DFT results

Calculations on Ca4SnPbTe6 (space group C2/m) with DFT-PBEsol yield a hole mass (harmonic mean over directions) of 0.195 m_e, a shear modulus (Hill average) of 24.11 GPa, a Young's modulus (Hill average) of 60.74 GPa, a highest zone-centre vibration of the computed cell of 191.9 cm⁻¹, an energy of mixing from Ca2SnTe3 and Ca2PbTe3 in the Immm structure of 0.024 meV/atom and a Poisson's ratio (Hill average) of 0.260.